Calculations on a neutral Ta vacancy in K3Ta2NbO9 [P-3m1] (30-atom cell, from the pure elements) with MACE-MPA-0+D3(BJ) (machine-learned potential) yield an E_form of 17.03 eV.